Computed values

At the r²SCAN level, an O atom (bonded to 1 Ga and 3 Zn; 3.51 Å from the defect) at interstitial H (charge +1; as a hydroxyl; nearest metals In at 2.6 Å, Zn at 2.7 Å, Zn at 2.7 Å, Zn at 2.7 Å and Ga at 3.3 Å) in low-density a-InGaZnO$_4$ model with ρ = 5.24 g·cm⁻³ (remark: such values missed their lab check; a learned potential made the glass) shows a ¹⁷O quadrupole coupling constant (C_Q) of 1.62 MHz and a quadrupole asymmetry parameter η of 0.34.